When a sheet of MgSn3O4 (space group I4mm) (1 layer) is calculated with PBE+D3(BJ), the average electron effective mass is 1.23 m₀.
We ran DFT (r2SCAN) on Al<sub>4</sub>In<sub>2</sub>P<sub>3</sub>As<sub>3</sub> (space group Cm, no. 8) and found that its average electron effective mass is 0.34 m₀.
We ran DFT (r2SCAN) on a two-dimensional structure of CdI2-type nickel dioxide (2 ML) and found that its average electron effective mass is 0.88 m₀.
We ran DFT (LDA) on Li<sub>2</sub>CdSiO<sub>4</sub> (space group Pmn2<sub>1</sub>, no. 31) and found that its average electron effective mass is 0.41 m₀.